Simulation summary

CoMnCaBaO5 in I4/mmm
functional: N12
density of states within about 0.4 eV of the Fermi level: 0.432 states/eV per atom
spin polarisation near the Fermi level: -26.45 %
largest spin moment on one atom: 2.981 μB

Pd3Pb in R-3m
functional: PBEsol+DMFT
largest lasting moment of a d shell in the paramagnet: 0.000 μB
largest instantaneous moment of a d shell: 0.663 μB
mass enhancement of the quasiparticles: 1.033

CoMn3(110) in Fm-3m, slab thickness = 7.9 Å
functional: PBEsol+DMFT
largest lasting moment of a d shell in the paramagnet: 3.818 μB
largest instantaneous moment of a d shell: 3.914 μB

Ga2In2PSb3 in P3m1, neutral point defect P_In (next to 4 Sb), 32-atom simulation cell
functional: r2SCAN meta-GGA
mean outward shift of the defect site's first shell of neighbours: -0.054 Å
largest shift of a host atom: 0.077 Å

In2Ag in Fm-3m, neutral point defect N_i, 24-atom simulation cell
functional: MS-PBEl
density of states within about 0.4 eV of the Fermi level: 0.364 states/eV per atom

NiAuAgIn2 in P3m1
functional: DFT (PBEsol)
lattice constant a: 4.419 Å
lattice constant c: 5.492 Å

Mn3Ge in R-3m
functional: r2SCAN meta-GGA
transverse speed of sound in a polycrystal: 3.307 km/s
elastic Debye temperature: 457.6 K

Ag2Mg3Sr in P6/mmm, neutral point defect N_i, 36-atom simulation cell
functional: HISS
density of states within about 0.4 eV of the Fermi level: 0.399 states/eV per atom

Zr2O in P42/mnm, (001) surface, 9.8 Å film
functional: DFT (PBEsol)
density of states within about 0.2 eV of the Fermi level: 0.788 states/eV per atom

Ga3AgBa in I4mm, neutral point defect V_Ba, 25-atom simulation cell
functional: DFT (PBEsol)
density of states within about 0.4 eV of the Fermi level: 0.454 states/eV per atom

CoNi5Cu4 in P4/mmm
functional: EAM (force field)
bulk modulus: 151 GPa

Rh3CoAl4 in P4/mmm, Pb substituting for Al (8-fold site), 1 in 16
functional: DFT (PBEsol)
lattice constant a: 2.961 Å
lattice constant c: 11.89 Å
mean distance from the doped site to its 8 nearest neighbours: 2.663 Å
change in volume per atom: 2.755 %

AlZn3Mg2 in R-3m, point defect Li_Zn, sublattice concentration 1/12
functional: r2SCAN meta-GGA
density of states within about 0.4 eV of the Fermi level: 0.295 states/eV per atom

Bi3SbTe6(010) in P21/m, slab thickness = 6.5 Å
functional: HISS
remark: doubtful: the run may have ended in a false, metastable or unconverged electronic or spin state
theoretical band gap: 0.0 eV

HgNaCsF6(11-20) in P312, slab thickness = 8.9 Å
functional: DFT-LDA
ionization potential: 7.9 eV

RhSnPb in Ima2
functional: DFT-LDA
density of states within about 0.4 eV of the Fermi level: 0.495 states/eV per atom